melt-quenched amorphous InGaZnO₄ (quench rate 3 K/ps), O atom (neighbours Zn at 1.88 Å (which has 4 O), Zn at 1.93 Å (4 O), Zn at 2.11 Å (4 O), In at 2.13 Å (3 O); 2.5 Å from the defect) at an O vacancy (charge 0; the missing O was bonded to 2 In and 2 Zn; nearest metals In at 1.9 Å, In at 1.9 Å, Zn at 2.2 Å, Zn at 2.3 Å and Ga at 3.4 Å) by HSE06 on r²SCAN geometries (remark: such values missed their lab check; a learned potential made the glass; the sign means little, as η is near 1) -> oxygen-17 quadrupolar coupling C_Q 3.48 MHz, η_Q 0.98
amorphous InGaZnO_x (In/Ga/Zn molar ratio 1/4/1), O atom (bonded to 2 Ga and 1 Zn; 2.48 Å from the defect) at an O vacancy holding two H (charge 0; as two H on metals; the missing O was bonded to 2 Ga and 1 Zn; nearest metals Ga at 1.8 Å, Ga at 2.4 Å, Zn at 2.6 Å, Ga at 3.0 Å and Ga at 3.6 Å) by r²SCAN (remark: such values missed their lab check; a learned potential made the glass; includes a lasting rearrangement of the glass) -> oxygen-17 quadrupolar coupling C_Q 4.10 MHz, η_Q 0.67
amorphous Ga₂O₃, O atom (bonded to 3 Ga; 3.09 Å from the defect) at an O vacancy (charge +2; the missing O was bonded to 4 Ga; nearest metals Ga at 2.1 Å, Ga at 2.1 Å, Ga at 2.3 Å, Ga at 2.4 Å and Ga at 3.1 Å) by HSE06 on r²SCAN geometries (remark: such values missed their lab check; a learned potential made the glass) -> oxygen-17 quadrupolar coupling C_Q 7.06 MHz
amorphous InZnO_x (In/Zn = 5/1), O atom (neighbours In at 2.08 Å (which has 5 O), In at 2.09 Å (5 O), Zn at 2.18 Å (5 O), In at 2.38 Å (5 O); 1.88 Å from the defect) at an O vacancy (charge +2; the missing O was bonded to 2 In and 1 Zn; nearest metals Zn at 2.3 Å, In at 2.3 Å, In at 2.5 Å, Zn at 3.0 Å and Zn at 3.1 Å) by LAK on r²SCAN geometries (remark: such values missed their lab check; a learned potential made the glass; the sign means little, as η is near 1) -> oxygen-17 quadrupolar coupling C_Q 3.25 MHz, η_Q 0.91
amorphous In-Ga-Zn oxide (In:Ga:Zn = 1:2:1), O atom (bonded to 3 In and 1 Zn; 3.13 Å from the defect) at an O vacancy with one H 3.3 Å away (charge -1; as H on metal; the missing O was bonded to 2 Ga and 1 Zn; the metals nearest to the vacant site are In at 1.5 Å, Ga at 1.8 Å, Zn at 2.1 Å, In at 3.2 Å and Ga at 3.3 Å) by LAK on r²SCAN geometries (remark: such values missed their lab check; a learned potential made the glass; metals trap two of the electrons, and in HSE06 such forms are almost never as stable as charge +1) -> oxygen-17 quadrupolar coupling C_Q 3.59 MHz
amorphous InZnO_x (In/Zn = 1/3), O atom (of a hydroxyl; neighbours Zn at 1.99 Å (which has 4 O), In at 2.35 Å (6 O), Zn at 2.42 Å (5 O); H at 0.968 Å; 0.97 Å from the defect) at interstitial H (charge -1; as a hydroxyl; nearest metals Zn at 2.4 Å, Zn at 2.7 Å, Zn at 2.7 Å, In at 2.8 Å and In at 2.9 Å) by HSE06 on r²SCAN geometries (remark: such values missed their lab check; a learned potential made the glass; it may ionize in a larger cell; metals trap two of the electrons, and in HSE06 such forms are almost never as stable as charge +1; includes a lasting rearrangement of the glass) -> oxygen-17 quadrupolar coupling C_Q -7.14 MHz, η_Q 0.44
amorphous InGaZnO_x (In/Ga/Zn molar ratio 2/3/1), O atom (neighbours Ga at 1.81 Å (which has 4 O), Ga at 1.87 Å (4 O), Zn at 1.92 Å (4 O); 2.65 Å from the defect) at an O vacancy (charge 0; the missing O was bonded to 1 In, 2 Ga and 1 Zn; nearest metals In at 1.6 Å, Ga at 1.7 Å, Ga at 2.3 Å, Zn at 2.8 Å and Ga at 3.4 Å) by LAK on r²SCAN geometries (remark: such values missed their lab check; a learned potential made the glass) -> oxygen-17 quadrupolar coupling C_Q 4.91 MHz, η_Q 0.77
amorphous In₂O₃, O atom (bonded to 3 In; 3.08 Å from the defect) at an O vacancy with one H 3.3 Å away (charge -1; as H on metal; the missing O was bonded to 3 In; the metals nearest to the vacant site are In at 1.4 Å, In at 1.9 Å, In at 2.3 Å, In at 3.1 Å and In at 3.8 Å) by LAK on r²SCAN geometries (remark: such values missed their lab check; a learned potential made the glass; metals trap two of the electrons, and in HSE06 such forms are almost never as stable as charge +1) -> oxygen-17 quadrupolar coupling C_Q 3.38 MHz
amorphous InZnO_x (In/Zn = 1/2), O atom (bonded to 3 In and 1 Zn; 3.23 Å from the defect) at interstitial H (charge +1; as a hydroxyl; nearest metals Zn at 2.4 Å, Zn at 2.5 Å, Zn at 2.6 Å, Zn at 2.7 Å and In at 2.7 Å) by LAK on r²SCAN geometries (remark: such values missed their lab check; a learned potential made the glass; the sign means little, as η is near 1) -> oxygen-17 quadrupolar coupling C_Q -1.32 MHz
amorphous GaZnO_x (Ga/Zn = 2/1), O atom (bonded to 1 Ga and 3 Zn; 3.44 Å from the defect) at interstitial H (charge +1; as a hydroxyl; nearest metals Ga at 2.3 Å, Zn at 2.6 Å, Zn at 2.6 Å, Ga at 3.1 Å and Zn at 3.1 Å) by LAK on r²SCAN geometries (remark: such values missed their lab check; a learned potential made the glass) -> oxygen-17 quadrupolar coupling C_Q 3.35 MHz
amorphous InGaO_x (In/Ga = 1/5), O atom (bonded to 3 Ga at 1.88 to 1.97 Å), pristine, quenched model 4 by r²SCAN (remark: such values missed their lab check; a learned potential made the glass) -> oxygen-17 quadrupolar coupling C_Q 4.89 MHz, η_Q 0.57
amorphous InGaO_x (In/Ga = 1/1), O atom (bonded to 2 In and 2 Ga at 1.97 to 2.28 Å), pristine, quenched model 7 by r²SCAN (remark: such values missed their lab check; a learned potential made the glass) -> oxygen-17 quadrupolar coupling C_Q -3.56 MHz, η_Q 0.54
amorphous GaZnO_x (Ga/Zn = 1/1), O atom (bonded to 1 Ga and 2 Zn at 1.86 to 1.92 Å), pristine, quenched model 5 by HSE06 on r²SCAN geometries (remark: such values missed their lab check; a learned potential made the glass) -> oxygen-17 quadrupolar coupling C_Q 4.92 MHz
amorphous In-Zn oxide (In:Zn = 2:1), O atom (bonded to 3 In; 3.04 Å from the defect) at an O vacancy holding one H (charge +1; as H on metal; the missing O was bonded to 3 In; nearest metals In at 2.0 Å, In at 2.3 Å, In at 3.4 Å, In at 3.6 Å and In at 3.8 Å) by r²SCAN (remark: such values missed their lab check; a learned potential made the glass) -> oxygen-17 quadrupolar coupling C_Q 5.47 MHz, η_Q 0.43
amorphous GaZnO_x (Ga/Zn = 1/2), O atom (bonded to 2 Ga and 1 Zn at 1.83 to 2.05 Å), pristine, quenched model 5 by r²SCAN (remark: such values missed their lab check; a learned potential made the glass) -> oxygen-17 quadrupolar coupling C_Q 4.55 MHz, η_Q 0.75
amorphous InGaZnO_x (In/Ga/Zn molar ratio 3/1/1), O atom (bonded to 3 In and 1 Zn; 3.39 Å from the defect) at interstitial H (charge -1; as a hydroxyl; nearest metals Zn at 2.5 Å, In at 2.6 Å, In at 2.6 Å, Ga at 2.6 Å and In at 2.9 Å) by LAK on r²SCAN geometries (remark: such values missed their lab check; a learned potential made the glass; metals trap two of the electrons, and in HSE06 such forms are almost never as stable as charge +1; includes a lasting rearrangement of the glass) -> oxygen-17 quadrupolar coupling C_Q 1.75 MHz